When unstrained Al4C3 (R-3m) is measured, the band gap is 3.0 eV (approximate value). When rhombohedral Al₄C₃ (under +1.12% shear between [1-100] and [0001]) is calculated with PBEsol, the calculated band gap is 1.24 eV.
When HfZr₄S₃Se₇ [P3m1, No. 156] is calculated with SevenNet-l3i5+D3(BJ) (machine-learned potential), the atomic volume is 23.8 Å3/atom.